Simulation summary

formula & symmetry & system & theory & remark & result \\
\hline
Fe2NiGa & I4/mmm & - & PBEsol+DMFT & - & largest long-lived d-shell local moment in the paramagnetic state 1.742 μB; max. instantaneous d moment 2.300 μB \\
TiMnCu4Ga2 & P4/mmm & substitutional Ag on the Ti site, 1 in 4 & PBEsol+DMFT & - & largest long-lived d-shell local moment in the paramagnetic state 3.506 μB; max. instantaneous d moment 3.646 μB \\
MnCo2Fe3 & P-3m1 & - & PBEsol+DMFT & - & largest long-lived d-shell local moment in the paramagnetic state 2.020 μB; max. instantaneous d moment 2.721 μB \\
V3Pd2 & I4/mmm & W substituting for V (13-fold site), 1 in 15 & PBEsol+DMFT & - & largest long-lived d-shell local moment in the paramagnetic state 0.260 μB; max. instantaneous d moment 1.931 μB \\
Mg5VO6 & C2/m & - & PBEsol+DMFT & - & largest long-lived d-shell local moment in the paramagnetic state 2.923 μB; max. instantaneous d moment 2.993 μB \\
LaRh2CoB & P2/m & substitutional Zn on the Co site, 1 in 6 & PBEsol+DMFT & - & largest long-lived d-shell local moment in the paramagnetic state 0.706 μB; max. instantaneous d moment 1.486 μB \\
TiPd2Zn3 & P4mm & - & PBEsol+DMFT & - & largest long-lived d-shell local moment in the paramagnetic state 0.517 μB; max. instantaneous d moment 1.771 μB \\
HfTi3CrN4 & Cm & - & PBEsol+DMFT & - & largest long-lived d-shell local moment in the paramagnetic state 1.022 μB; max. instantaneous d moment 2.200 μB; quasiparticle mass renormalisation 1.799 \\
Ba4Co3NiGa8 & Cm & - & PBEsol+DMFT & - & largest long-lived d-shell local moment in the paramagnetic state 0.280 μB; max. instantaneous d moment 1.403 μB; quasiparticle mass renormalisation 1.281 \\
ScCrAs2 & R-3m & (11-20) face, 3.8 Å film & PBEsol+DMFT & - & largest long-lived d-shell local moment in the paramagnetic state 3.249 μB; max. instantaneous d moment 3.541 μB \\
MnBiNbO5 & P1 & substitutional Pb on the Bi site, 1 in 4 & PBEsol+DMFT & - & largest long-lived d-shell local moment in the paramagnetic state 4.830 μB; max. instantaneous d moment 4.848 μB \\
Cu2FeAlO4 & P-3m1 & (11-20) face, 7.0 Å film & PBEsol+DMFT & - & largest long-lived d-shell local moment in the paramagnetic state 4.741 μB; max. instantaneous d moment 4.766 μB \\
Cd4FeOSe4 & I-4 & neutral Cd-site vacancy, 30-atom cell & PBEsol+DMFT & - & largest long-lived d-shell local moment in the paramagnetic state 3.452 μB; max. instantaneous d moment 3.523 μB \\
FeCoPt & I4mm & (1 1 0) face, 3.8 Å film & PBEsol+DMFT & - & largest long-lived d-shell local moment in the paramagnetic state 2.812 μB; max. instantaneous d moment 2.963 μB \\
LaCuCoP2 & I-4m2 & - & PBEsol+DMFT & - & largest long-lived d-shell local moment in the paramagnetic state 0.210 μB; max. instantaneous d moment 1.382 μB \\
BaMnF4 & Cmc21 & (010) surface, 15.1 Å film & PBEsol+DMFT & not the ground state & largest long-lived d-shell local moment in the paramagnetic state 4.917 μB; max. instantaneous d moment 4.925 μB \\
Y2MnCuC & P4/mmm & neutral Cu-site vacancy, 30-atom cell & PBEsol+DMFT & not the ground state & largest long-lived d-shell local moment in the paramagnetic state 2.533 μB; max. instantaneous d moment 2.963 μB \\
Ni4Te3SO4 & I4mm & - & PBEsol+DMFT & - & largest long-lived d-shell local moment in the paramagnetic state 1.858 μB; max. instantaneous d moment 1.923 μB \\
Pd3AgZn & C2/m & - & PBEsol+DMFT & - & largest long-lived d-shell local moment in the paramagnetic state 0.015 μB; max. instantaneous d moment 0.538 μB \\
MnPdS2 & R-3m & - & PBEsol+DMFT & - & largest long-lived d-shell local moment in the paramagnetic state 3.074 μB; max. instantaneous d moment 3.344 μB \\
Sc3CoCu2 & Cmmm & (0 1 0) face, 13.4 Å film & PBEsol+DMFT & - & largest long-lived d-shell local moment in the paramagnetic state 0.195 μB; max. instantaneous d moment 1.446 μB; quasiparticle mass renormalisation 1.118 \\
RhAg2F8 & C2/m & (100) surface, 14.5 Å film & PBEsol+DMFT & - & largest long-lived d-shell local moment in the paramagnetic state 0.912 μB; max. instantaneous d moment 1.434 μB; quasiparticle mass renormalisation 1.270 \\
FeCo3Al4 & P4/mmm & - & PBEsol+DMFT & - & largest long-lived d-shell local moment in the paramagnetic state 0.482 μB; max. instantaneous d moment 1.687 μB \\
Fe3Te4 & R-3 & - & PBEsol+DMFT & - & largest long-lived d-shell local moment in the paramagnetic state 1.549 μB; max. instantaneous d moment 2.263 μB \\
Heusler Co2MnGa & - & substitutional Zn on the Co site, 1 in 16 & PBEsol+DMFT & - & largest long-lived d-shell local moment in the paramagnetic state 3.251 μB; max. instantaneous d moment 3.470 μB \\
MnCo5Ga4 & P4/mmm & - & PBEsol+DMFT & - & largest long-lived d-shell local moment in the paramagnetic state 3.280 μB; max. instantaneous d moment 3.495 μB \\
CoIn2Cu2 & Fmmm & - & PBEsol+DMFT & - & largest long-lived d-shell local moment in the paramagnetic state 1.240 μB; max. instantaneous d moment 1.694 μB; quasiparticle mass renormalisation 3.439 \\
Sc2Pt9Ni & P4/mmm & Ti substituting for Sc, 1 in 4 & PBEsol+DMFT & - & largest long-lived d-shell local moment in the paramagnetic state 0.541 μB; max. instantaneous d moment 1.559 μB \\
L12 FePt3 & Pm-3m & Zr substituting for Fe, 1 in 8 & PBEsol+DMFT & not the ground state & largest long-lived d-shell local moment in the paramagnetic state 2.949 μB; max. instantaneous d moment 3.084 μB \\
CoGaGe & - & thin film exposing the (110) face, about 10 Å thick (on the ordered crystal's own axes) & PBEsol+DMFT & - & largest long-lived d-shell local moment in the paramagnetic state 0.216 μB; max. instantaneous d moment 1.401 μB; quasiparticle mass renormalisation 1.305 \\
Sc3CrS6 & R-3 & substitutional Br on the S site, 16.7% Br & PBEsol+DMFT & - & largest long-lived d-shell local moment in the paramagnetic state 3.947 μB; max. instantaneous d moment 4.044 μB \\
SrIrCoO6 & P312 & (11-20) face, 5.1 Å film & PBEsol+DMFT & - & largest long-lived d-shell local moment in the paramagnetic state 0.030 μB; max. instantaneous d moment 1.186 μB \\